Ti2RuNiAs2 (space group I-42d, tetragonal) / MACE-MPA-0 (machine-learned potential) / mean atomic volume: 16.2 Å³/atom
Mg3Y3RhCuZn (space group P-62m, hexagonal) / DFT (PBEsol) / mean density of states in a window of roughly ±0.4 eV centred on EF: 0.735 states/eV per atom / configurational energy (P-6 ordering taken as zero): 1.852 meV/atom